Calculated properties

r²SCAN+U gives W<sub>3</sub>RuFeMn<sub>3</sub>O<sub>16</sub> [No. 5] a ΔE<sub>f</sub> of -2.02 eV/atom.
r2SCAN meta-GGA predicts that HfAl4GeSb [P4/nmm] has a V/N of 18.6 Å3/atom.
r2SCAN meta-GGA predicts that PaTh<sub>3</sub>La<sub>3</sub>O<sub>13</sub> [No. 148] has a rigidity modulus of 72 GPa and an elastic modulus (E) of 187 GPa.
r2SCAN meta-GGA predicts that W2Fe3Co [R-3m] has a ΔE<sub>f</sub> of 0.13 eV/atom.
r2SCAN meta-GGA predicts that AgCs<sub>5</sub>S<sub>2</sub> [No. 14] has a bulk modulus K of 9 GPa.
r²SCAN+rVV10 gives PbCdO<sub>4</sub>H<sub>2</sub> [No. 14] a bulk modulus K of 123 GPa.
GGA-PBEsol predicts that YTaVFe3 [R3m] has a V/N of 14.1 Å3/atom.
r2SCAN meta-GGA gives a (100) slab of MnLaSiO<sub>5</sub> [No. 15] an ionization potential (IP) of 5.71 eV.